Simulation summary

r²SCAN predicts that the (110) face of monoclinic Bi4NiRh [P2/m] (NM calculation) has a work function of 4.4 eV.
r²SCAN gives the (011) face of orthorhombic Ni14SiV [Pmmm] (remark: on the VNi7 side of (011), N next to V, H to Ni and V) a barrier to splitting adsorbed NH3 in r2SCAN of 0.91 eV and a transition-state energy for splitting NH3 in r2SCAN of -0.35 eV.
r²SCAN gives hexagonal MgNSbTh [P63mc] a bulk modulus of 92 GPa.
LDA predicts that monoclinic HgPd5 [Cm] has a density of 13.64 g/cm³, an energy above competing phases of 17 meV/atom and a states at Fermi level of 1.46 per eV per atom.
r²SCAN gives interstitial H in ZrCu2Zn [Fm-3m] a binding energy of one added H atom of -0.07 eV, a volume that one added H atom takes up of 3.0 Å³ and a change of the cell's net moment with one H atom added of 0.00 μB.
r²SCAN gives orthorhombic Fe6GeSb3 [Cmcm] an energy of formation of 0.1 eV per atom.
r²SCAN predicts that tetragonal Ba4Cu5O14Sm2Ta [P4/mbm] has a bulk modulus of 117 GPa.
r2SCAN+U+rVV10 gives the (110) face of tetragonal As2NiO4 [P42/mbc] an ionization potential of 6.3 eV.
r2SCAN+rVV10 predicts that rhombohedral S2SnTa [R-3m] has a shear modulus of 31 GPa and a Young's modulus of 79 GPa.
r²SCAN gives the (110) face of tetragonal O3Ta2W [P4/mmm] a work function of 4.5 eV.
r2SCAN+rVV10 predicts that RbAlCl4 [Pnma] has a net moment of 0.0 μB per atom.
r2SCAN+U, at the ground state's structure gives monoclinic B2LaLuO6 [P21/c] an estimated depth of Ce³⁺'s 5d level below the conduction band of 0.75 eV.